Simulation summary

compound  method  average Ti Bader charge [e]  average Au Bader charge [e]
B11 TiAu  r²SCAN  1.03  -1.03